formula	space group	system	functional	work function [eV]
RuSb	Pnma	(100) surface, ending in 2 Ru over Sb	r2SCAN	4.84